DFT results

orthorhombic ZrCoNiGa intermetallic (space group Imm2, orthorhombic) | AM05 | magnetic moment 0.00 μ_B/atom
rhombohedral RbCrS2 (rubidium chromium sulfide) (space group R3m, rhombohedral) | MS-B86bl | magnetic moment 0.75 μ_B/atom
Rb2LiMoF6 (space group Fm-3m) | MS0 | magnetic moment 0.30 μ_B/atom
rhombohedral lanthanum chromium oxide | SCAN+rVV10 (remark: not the ground state) | magnetic moment 0.60 μ_B/atom
tetragonal CdCo3O4 (cadmium cobalt oxide) (space group P-4m2, tetragonal) | PBEsol+SOC (remark: not the ground state) | magnetic moment 1.11 μ_B/atom
Heusler SnPd2Mn | DFT-r2SCAN | magnetic moment 1.09 μ_B/atom [lab value: saturation moment per atom 1.05 μB]
monoclinic wolframite-type copper(II) tungstate (space group P2/c, monoclinic), +3% biaxial strain in the (010) plane, other dimensions held | DFT-PBEsol (remark: not the ground state) | magnetic moment 0.16 μ_B/atom
spinel V2MgO4, +1% biaxial strain in the (001) plane | PBEsol+SOC (remark: not the ground state) | magnetic moment 0.55 μ_B/atom
YMn2Si2 (space group Fmmm) | DFT-HSE06 | magnetic moment 1.56 μ_B/atom
cubic Mn2OsSn intermetallic (space group F-43m, cubic), on the lattice of Mn2FeSn | DFT-r2SCAN | magnetic moment 1.97 μ_B/atom
rhombohedral CsK2CeCl6 (cesium potassium cerium chloride) (space group R3, rhombohedral) | DFT-PBEsol | magnetic moment 0.10 μ_B/atom
cubic MnFeZn2 intermetallic (space group Fm-3m, cubic) | DFT-PBEsol | magnetic moment 1.13 μ_B/atom
cubic Co2RuSn intermetallic (space group Fm-3m, cubic) | HSE12s | magnetic moment 1.54 μ_B/atom
cubic ordered Ti0.5Hf0.5Zn2 (space group F-43m, cubic), on the lattice of TiNbZn4 | HSE12 | magnetic moment 0.44 μ_B/atom
cubic cesium sodium iron chloride, +1.5% shear strain between [001] and [110] | B1WC | magnetic moment 0.50 μ_B/atom
rhombohedral CaMnF6 (calcium manganese fluoride) (space group R-3, rhombohedral), +1.5% biaxial strain in the (0001) plane | DFT-HSE06 | magnetic moment 0.38 μ_B/atom